DFT results

Compound; Space group; Theory; Calculated least direct gap [eV]
K2NiC2; P-3m1; HSE06; 1.12